InScY₂N₄ in Fmmm by r2SCAN meta-GGA => energy relative to the ordered Pmmm structure -20.45 meV per atom